First-principles data

| Compound | Symmetry | Method | Result |
|---|---|---|---|
| PdNi3La2P4 | P-4m2 | r2SCAN | interband contribution to ε2 at 0.5 eV 44; interband contribution to ε2 at 0.75 eV 46; interband contribution to ε2 at 1 eV 31; interband contribution to ε2 at 1.25 eV 15; interband contribution to ε2 at 1.5 eV 18; interband contribution to ε2 at 2 eV 15 |
| Ga2In3Zn9 | Immm | r2SCAN | interband contribution to ε2 at 3 eV 6.1; interband contribution to ε2 at 5 eV 1.2 |